Simulation summary

BaAgBiS3 (P21/m) / DFT (r2SCAN) (remark: doubtful) / harmonic mean of the directional hole effective masses: 1.540 m_0
O2 W1 (Fm-3m, #225) / PET-MAD-S 1.6 (machine-learned potential) / minimum optical phonon frequency ω_min at the Γ point (imaginary modes negative): 409.8 cm⁻¹
RbNaBr2 (R-3m) / evGW0@r²SCAN / calculated bandgap energy: 7.2 eV
Cs2AgRhCl6 (Fm-3m) / PET-OMat-S (machine-learned potential) / compression modulus: 28 GPa
Bi1 In2 Ni4 Sb1 Ti4 (I-4, #82) / DFT (r2SCAN) (remark: doubtful) / conduction-band effective mass: 0.79 m_0
Br1 In1 S1 (C2/m, #12) / DFT (LDA) / calculated smallest valence-to-conduction band gap at the same k-point: 1.723 eV
Al1 As1 Se1 Zn1 (R3m, #160), (0001) biaxial strain, ε = -1.5% / hybrid DFT (HSE06) / calculated bandgap energy: 2.5 eV
Al1 As1 Ga1 In2 N3 (Cm, #8) / hybrid DFT (HSE06) (remark: doubtful: the cell and its end members may not have kept one structure) / In2Ga2N3As–In2Al2N3As mixing energy (Cm endmembers as reference): 2.206 meV atom⁻¹
Mg1 Rh1 Y2 (P4/mmm, #123) / HISS / minimum optical phonon frequency ω_min at the Γ point (imaginary modes negative): 87.56 cm⁻¹
P1 Ru2 Si1 Sr1 (I4mm, #107) / DFT (r2SCAN) / electron-phonon resistivity at 300 K: 22 μΩ-cm
Bi1 Co4 In4 Sb3 (P-43m, #215) / hybrid DFT (HSE06) / minimum optical phonon frequency ω_min at the Γ point (imaginary modes negative): 63.24 cm⁻¹
Na2PdH4 (I4/mmm) / EV93 / calculated smallest valence-to-conduction band gap at the same k-point: 2.737 eV